{"compound": "LiAg₃Hg₂Si₂Se₈", "space_group": "P1", "method": "PET-MAD-S 1.6 (machine-learned potential)", "ΔEf [eV/atom]": -0.5}
{"compound": "Cd5S4Se", "space_group": "Cm", "system": "neutral Cd vacancy (site 4 of 5), 30-atom cell", "method": "r²SCAN", "average outward breathing displacement of the defect's nearest neighbours [Å]": -0.100, "maximum atomic displacement in the host lattice [Å]": 0.279}
{"compound": "Ta2O5", "space_group": "Cmmm", "method": "B3PW91", "calculated largest spacing between adjacent energy levels near the Fermi level [eV]": 3.885, "calculated energy gap between occupied and unoccupied states [eV]": 3.885, "experiment": "Ta2O5 (phase not stated): band gap = 4.2 eV (300 K)"}
{"compound": "BaZnGa", "space_group": "Pnma", "system": "(010) surface, 9.7 Å film", "method": "LDA", "electron work function [eV]": 2.7}
{"compound": "PtAgBi₂", "space_group": "P-3m1", "system": "(10-10) face, 7.7 Å thick film", "method": "r²SCAN", "E_surf [J/m²]": 0.6}
{"compound": "Ca₃ZnMnO₆", "space_group": "R-3c", "system": "Li(Zn) center, 1 out of 4", "method": "DD-r2SCANH", "remark": "not the ground state", "calculated energy gap between occupied and unoccupied states [eV]": 0.000, "total spin magnetic moment of the cell [Bohr magnetons]": 13, "highest spin moment of any atom [Bohr magnetons]": 2.738}
{"compound": "GeO", "space_group": "Pmn2₁", "system": "2D sheet, layer number N = 1", "method": "rVV10", "calculated Eg (direct) [eV]": 3.144}
{"compound": "V₃Au₂", "space_group": "I4/mmm", "system": "(110) face, 8.6 Å thick film", "method": "r2SCAN+SOC", "electron work function [eV]": 4.7}